Calculations on an in-plane S divacancy in free-standing monolayer 2H-WS2 with rev-vdW-DF2 (remark: not checked against measurements) yield a pairing energy (neutral defects, positive = bound) of 0.01 eV.